DFT results

the gas-phase reaction Sc(OMe)3 + H2O → Sc(OH)(OMe)2 + MeOH was studied in ωB97M-V//PBE0-D3(BJ) (remark: not checked against measurements; the saddle lies below the separated products; the reactants first form a complex; the barrier from the reactants' complex may be much higher), where its apparent Gibbs free energy barrier of the single step at 298 K and 1 bar, relative to infinitely separated reactants equals -23 kJ mol⁻¹, its apparent Gibbs free energy barrier of the single step at 500 K and 1 bar, relative to infinitely separated reactants equals 7 kJ mol⁻¹ and its apparent Gibbs free energy barrier of the single step at 700 K and 1 bar, relative to infinitely separated reactants equals 37 kJ mol⁻¹.